[LAK on r²SCAN geometries] amorphous multicomponent oxide with In, Ga and Zn cations in a mole ratio of 1:1:4, O atom (bonded to 1 In and 3 Zn; 3.17 Å from the defect) at an O vacancy with one H 3.8 Å away (charge -1; as H on metal; the missing O was bonded to 1 In, 1 Ga and 2 Zn; the metals nearest to the vacant site are Zn at 1.6 Å, In at 1.6 Å, Zn at 2.1 Å, Zn at 2.4 Å and Ga at 2.9 Å) (remark: such values missed their lab check; a learned potential made the glass; it may ionize in a larger cell; metals trap two of the electrons, and in HSE06 such forms are almost never as stable as charge +1): ¹⁷O NMR quadrupolar coupling parameter C_Q = 2.84 MHz
[r²SCAN ΔSCF on r²SCAN+rVV10 geometries] clean anatase TiO2(101), Al atom (in CH3Al; bonded to C, and to 3 O of the surface) of the adsorbed product of the step AlMe2* → AlMe* + Me* (earlier: AlMe3 monomer dissociates at its bond to Me), adsorbed at a surface density of 0.86 × 10¹⁴ per cm² (remark: its lab check passed, but had no case like this; its calibration, in a metal, may not carry over; the product may have lower forms): binding energy E_b of the aluminum 2p3/2 level with respect to the vacuum level of the surface without adsorbates (calibrated to one measured line) = 79.21 eV
[rev-vdW-DF2] Sc-terminated ScSi(010) with one Si atom 2.1 Å below the surface replaced by Ge, cell axes ordered c < a < b (remark: run without spin, though it may be magnetic): vertical position of Ge above the clean surface's outermost atoms = -2.13 Å, off-site displacement of Ge = 0.05 Å, distance from the germanium atom to its nearest silicon neighbor = 2.56 Å, distance from the germanium atom to its nearest scandium neighbor = 2.73 Å, partial charge on Ge from Bader analysis = -1.36 e, largest shift in a host atom's position = 0.04 Å
[r²SCAN on HSE06 geometries] α-quartz SiO2 [P3221, no. 154], S–Zr defect pair (S(O)–Zr(Si)), charge +3, spin 1/2, about C1 symmetry, nucleus: S with 1 O at 1.58 Å and 1 Si at 2.34 Å, part of the defect and with the most spin: ∫(ρ↑ − ρ↓) dV over the atom's Voronoi cell = 0.703 electrons
[HSE06 on r²SCAN geometries] cubic Ga1 Sb1 [F-43m, no. 216], Ga primary knock-on atom (PKA), PKA coordinated by 4 Sb, 144-atom supercell, 0 K, recoil direction [-1 -0.72 0.65], 11° from the direction to a bonded neighbor, impact parameter 0.5 Å with the Sb atom 2.6 Å ahead, single trajectory, PKA energy 15.7 eV (remark: not checked against measurements; the pseudopotentials are a few % off in the closest collision): excess potential energy ΔE_pot over the pristine lattice at the trajectory's highest-energy snapshot = 13.42 eV
[DD-PBE0 on HSE06 geometries] Ge, Au on a lattice site (Au(Ge)), at the measured lattice, charge -2, spin 1/2, about Cs symmetry, nucleus: Ge with 4 Ge at 2.43 to 2.46 Å, 6.12 Å from the atom with the most spin (remark: sensitive to the k-mesh): ∫(ρ↑ − ρ↓) dV over the atom's Voronoi cell = 0.015 electrons
[binary-encounter-Bethe (BEB) theory on G0W0 levels//ωB97X-D3(BJ)] gaseous YCl3(NCMe), name: (acetonitrile)trichloroyttrium (remark: not checked against measurements): maximum of the total ionization cross section σ_ion(E) for electron collisions = 21.4 Å², electron kinetic energy at the ionisation cross-section peak (E_peak) = 69 eV
[DFT-r2SCAN] amorphous oxide of Ga and Zn in the atomic ratio 1:2, O atom (bonded to 4 Zn; 3.34 Å from the defect) at an O vacancy holding one H (charge +1; as H on metal; the missing O was bonded to 4 Zn; nearest metals Zn at 1.7 Å, Zn at 2.0 Å, Zn at 2.2 Å, Zn at 2.7 Å and Zn at 3.2 Å) (remark: such values missed their lab check; a learned potential made the glass): ¹⁷O NMR quadrupolar coupling parameter C_Q = -2.69 MHz, EFG asymmetry parameter η = 0.40
[DFT-HSE06] diamond cubic Si [Fd-3m], S on Si's site next to Te on Si's site, net spin 1 μB at charge +1 and 0 μB at charge 0 (remark: depends on the cell's size): transition level ε(+/0) measured from the VBM = 1.06 eV, transition level ε(+/0) measured down from the CBM = 0.07 eV
[HSE06 on r²SCAN geometries] C-doped BP (F-43m, 3.12% of P sites substituted, 1.3×10²¹ cm⁻³), neutral dopants on a regular lattice, r2SCAN cell of the dopant-free crystal, SOC off (remark: not checked against measurements): energy of the VBM above the Fermi level for the undoped host at the same hole concentration, assuming rigid bands = 0.357 eV, rigid-band density of states at the Fermi level of the undoped host at the same hole concentration = 5.8e+21 per eV per cm³
[HSE06-D3(BJ)//r²SCAN+rVV10] Br-passivated Si(001)-(2×1), neutral S atom on Si's site, 2.36 nm² slab cell (remark: r2SCAN+rVV10 missed its lab check; its electronic state is in doubt; the dopant has lost some of that site's bonds): layer-9-to-layer-2 segregation energy, negative values favour segregation = -0.40 eV
[TASK] O vacancy near the interface of monoclinic-phase ZrO2(001) on an amorphous SiO2 layer, depth 2.6 Å into m-ZrO2 measured from interface 2, 4 Zr neighbours (remark: one site in one model; shallow levels aren't counted): most stable charge state for E_F at the valence band maximum of monoclinic ZrO2 = 2 e, stable charge state for a Fermi level at the conduction band bottom of monoclinic ZrO2 = 0.00 e
[DD-r²SCAN] As1 Ga1, Sb incorporated on the Ga sublattice (Sb(Ga)), most favourable atomic arrangement for each defect charge: transition level ε(2+/+) measured from the VBM = 0.70 eV, pressure coefficient of ε(+2/+1) − E_V = 13 meV/GPa, rate of change with pressure of E_C − E_T for the (+2/+1) level = 101 meV/GPa
[G0W0@ωB97X-D3(BJ)//ωB97X-D3(BJ)] gaseous CH3CHF, name: 1-fluoroethyl radical (remark: not checked against measurements): binding energy of occupied level 7 counted down from the HOMO, degenerate levels counted once = 16.6 eV, binding energy of occupied level 8 counted down from the HOMO, degenerate levels counted once = 16.9 eV, binding energy of occupied level 9 counted down from the HOMO, degenerate levels counted once = 17.9 eV, binding energy of occupied level 10 counted down from the HOMO, degenerate levels counted once = 20.7 eV, binding energy of occupied level 11 counted down from the HOMO, degenerate levels counted once = 21.2 eV, binding energy of occupied level 12 counted down from the HOMO, degenerate levels counted once = 24.8 eV
[r²SCAN+rVV10 on rescaled PBEsol geometries] hexagonal Co (3-1-20) surface [P63/mmc, no. 194], unreconstructed stepped surface, (10-10) terraces with closely spaced top two planes, edge termination second lowest in PBEsol energy, with 5-fold coordinated Co as its least coordinated atom (remark: not checked against measurements): E_vac − E_F = 4.3 eV; vs observed: Co (hcp, P63/mmc): work function = 5 eV
[DFT-r2SCAN] amorphous multicomponent oxide with In, Ga and Zn cations in a mole ratio of 2:1:3, O atom (neighbours Ga at 1.86 Å (which has 4 O), Zn at 1.99 Å (4 O), Zn at 2.09 Å (4 O), In at 2.18 Å (6 O)), quenched structure 7, no defects (remark: not checked against measurements; a learned potential made the glass): initial-state contribution to the O 1s binding energy shift from the average over O atoms in the defect-free film = 0.78 eV
[optB88-vdW//rev-vdW-DF2] SiHBr adspecies on the Si termination of Mo5Si3(110) (remark: the same calculation in rev-vdW-DF2 missed its lab check): ΔE_form with SiH4, HBr and H2 gases as the energy reference = -1.84 eV
[LAK on r²SCAN geometries] amorphous In-Zn oxide (In:Zn = 1:5), O atom (bonded to 1 In and 3 Zn; 3.13 Å from the defect) at interstitial H (charge -1; as H on metal; nearest metals Zn at 1.7 Å, Zn at 1.7 Å, Zn at 1.7 Å, Zn at 3.3 Å and Zn at 3.4 Å) (remark: such values missed their lab check; a learned potential made the glass; usually not the lowest form at this charge): ¹⁷O NMR quadrupolar coupling parameter C_Q = 1.61 MHz
[optB88-vdW on rev-vdW-DF2 geometries] 4H-SiC(0001), with one OH on each top Si atom, ordered monolayer of the silanetriol C11H26O3Si (O-H* + R-Si(OH)3 → O-Si(OH)2R* + H2O, R = undecyl) (remark: not checked against measurements; on the hexagonally stacked one of this polytype's two terraces; the silanes aren't cross-linked; a small difference, which magnifies errors): differential reaction energy per molecule from 3.49 to 4.07 molecules/nm² (negative = favorable) = -1.8 eV, differential reaction energy per molecule from 4.07 to 4.88 molecules/nm² (negative = favorable) = 1.8 eV
[r²SCAN on HSE06 geometries] monoclinic HfO2, Al–Cu defect pair (Al(Hf)–Cu(i)), charge +1, spin 1/2, about C1 symmetry, nucleus: Hf with 7 O at 2.04 to 2.22 Å, 3.88 Å from the atom with the most spin: ∫(ρ↑ − ρ↓) dV over the atom's Voronoi cell = 0.003 electrons
[ωB97M-V//ωB97X-D3(BJ)] gaseous Ni(allyl)(hfac), name: (allyl)(hexafluoroacetylacetonato)nickel: Ni 3d character of the orbital vacated on vertical ionization = 90 %, Ni 4s character of the orbital vacated on vertical ionization = 6 %, RMS radius of the orbital vacated by vertical ionization = 0.9 Å
[HSE06 on r²SCAN geometries] amorphous In-Ga-Zn oxide (In:Ga:Zn = 1:2:1), Zn atom (neighbours O at 1.94, 1.97, 2.01 and 2.05 Å; nearest metal In at 2.96 Å; 4.78 Å from the defect) at an O vacancy with two H 2.4 and 2.7 Å away (charge +1; as H2; the missing O was bonded to 1 In, 1 Ga and 1 Zn; the metals nearest to the vacant site are Ga at 2.0 Å, Zn at 2.0 Å, In at 2.9 Å, Ga at 3.1 Å and Ga at 3.2 Å) (remark: not checked against measurements; a learned potential made the glass; the isotropic part lacks core polarization; this form is never the stable one in HSE06): A_iso(⁶⁷Zn) = 10.8 MHz, ⁶⁷Zn HFC tensor principal value of least magnitude = 10.2 MHz, principal ⁶⁷Zn hyperfine coupling constant of intermediate magnitude = 10.5 MHz, largest-magnitude principal value of the ⁶⁷Zn hyperfine tensor = 11.8 MHz
[ωB97X-D3(BJ)] TaBr2I3 + HI → TaBrI4 + HBr TS (protolysis, gas phase), on the singlet surface: breaking Ta–Br bond length = 2.70 Å, Mayer bond order (MBO) of the Ta–Br bond being broken = 0.66, breaking H–I bond length = 1.84 Å, Mayer bond order (MBO) of the H–I bond being broken = 0.51, forming Ta–I bond length = 2.91 Å, forming-bond Ta-I Mayer BO = 0.66
[DFT-r2SCAN] hexagonal N1 Nb1 [P-6m2, no. 187], Ga incorporated on the Nb sublattice (Ga(Nb)) (remark: not checked against measurements): solution energy of Ga relative to bulk Ga and bulk Nb = 4.36 eV